Computed values

DD-r²SCAN run on α-quartz SiO₂, pair made of substitutional carbon on the oxygen site and a hydrogen interstitial, most stable geometry for each charge state (remark: not checked against measurements) finished: relaxation volume for q = -1, E_F at the VBM = 14.1 Å³, defect relaxation volume in charge state -1 at E_F = E_CBM = -6.5 Å³, gradient of formation energy against tensile biaxial strain, (001) plane, charge -1, p-type limit (E_F at VBM) = -73 meV/%, lowest slope of formation energy vs. tensile strain among defect orientations, uniaxial stress along [100], charge -1, Fermi level at the valence band maximum = -49 meV/%, max. dE_f/dε over orientations (uniaxial stress ∥ [100], tensile ε > 0, q = -1, E_F = E_VBM) = -22 meV/%
RPBE ΔSCF on r²SCAN+rVV10 geometries run on pristine Co(0001), surface Co atom (bonded to 9 Co, and to O of the adsorbate; 0.1 Å above the adsorbate-free surface's top heavy atom; one of 2 alike) beside intact adsorbed acetic acid, adsorbed at an areal density of 1.19/nm² (remark: its calibration, in a metal, may not carry over; about the mean of a spin-split line) finished: Co 2p3/2 binding energy (referenced to the Fermi level, calibrated to one measured line) = 778.06 eV
r²SCAN on HSE06 geometries run on bixbyite In2O3 (space group Ia-3), interstitial O next to interstitial O, charge +1, spin 1/2, about C1 symmetry, nucleus: O with 1 O at 1.33 Å and 2 In at 2.23 to 2.28 Å, 1.33 Å from the atom with the most spin (remark: in a test radical the isotropic part was over 25% off the all-electron value) finished: a_iso(¹⁷O) = -42.4 MHz, axial component of the ¹⁷O hyperfine tensor, (A∥ − A_iso)/2 = -57.5 MHz
rev-vdW-DF2 run on Cu(111) with adsorbed CH₂C(CH)O finished: nearest surface Cu distance from adsorbate C = 1.97 Å, nearest surface Cu distance from adsorbate O = 2.03 Å, d_max(C-H) within the adsorbate = 1.11 Å, longest C–C bond in the adsorbed species = 1.46 Å, C-O bond length of the adsorbed species = 1.34 Å
PBE0-D3(BJ)//ωB97X-D3(BJ) run on gas-phase dissociative electron attachment e⁻ + SiEtCl → SiEt⁻ + Cl (remark: not checked against measurements) finished: thermochemical threshold at 0 K = 3.53 eV
HSE06 run on C (space group Fd-3m), pair made of a carbon self-interstitial and a hydrogen interstitial, charge 0, spin 1/2, about Cs symmetry, nucleus: C with 1 H at 1.01 Å and 3 C at 1.32 to 1.44 Å, part of the defect, 1.32 Å from the atom with the most spin finished: A(¹³C) principal value (smallest in magnitude) = -24.6 MHz, middle principal component of the carbon-13 HFC tensor (ordered by magnitude) = -25.6 MHz, largest-magnitude principal value of the ¹³C hyperfine tensor = -32.2 MHz, core spin-polarisation contribution to the ¹³C Fermi contact term = 2.40 MHz
r²SCAN + Kubo-Greenwood on PBEsol geometries run on TiSi (space group Pnma), randomly located silicon vacancy defects (V_Si), 6% of Si sites, equivalent to 3.1 per 100 total lattice sites, no thermal vibrations, isotropic average (remark: not checked against measurements; may be somewhat high, as the method gives the perfect crystal a resistivity too; the host has few or slow carriers, so it may be off severalfold) finished: residual resistivity ρ_0 = 140 μΩ cm, ratio of residual resistivity ρ_0 to defect content = 45 μΩ cm per % of sites
harmonic transition-state theory on optB88-vdW//rev-vdW-DF2 run on dissociation of adsorbed HCO into adsorbed CH and O on Mo(111) (remark: the same calculation in rev-vdW-DF2 missed its lab check on barriers) finished: log10 k_fwd (s⁻¹) at 200 °C = 8.5, log10 k_fwd (s⁻¹) at 300 °C = 9.3, log10 k_fwd (s⁻¹) at 400 °C = 9.9, log10 of the reverse rate coefficient in s⁻¹ per surface site at 300 °C, for unit coverages of the reacting species = -3.8